Crystal  Space group  Case  Functional  Calculated band gap [eV]  experiment
LaAlO3  P3m1  -  HSE06 hybrid DFT  4.06  LaAlO3 (perovskite, R-3c): band gap 5.6 eV
LiInPCl  P2/m  pressure: 3 GPa  DFT (PBE)  0.00  -
MnSe  R-3m  -  SCAN  1.45  MnSe (NaCl type, Fm-3m): band gap 2.5 eV
KCuH2O2  C2  at 2.5 GPa  HSE06 hybrid DFT  4.25  -
AgLiNb2O6  R3  -  mBJ  2.21  -
TaNb3P4  C2  -1.5% uniaxial strain along [100], other dimensions held  DFT-LDA  0.00  -
MoS2  -  sheet  HSE06 hybrid DFT  2.32  -
K3NaLi4S4  P-43m  -  HSE06 hybrid DFT  3.68  -
Cd2SeTe  Amm2  -  MS2  0.00  -
Ge3Si3N8  R3  biaxially strained by -2.4% in the (10-10) plane  PBE0@PBE  5.50  -
4H-SiC  -  -  revPBE  2.24  band gap 3.1 eV (4H, 298 K)
Bi3SbSeTe5  Pm  uniaxial [100] strain of -1.6%  PBE0@PBE  1.04  -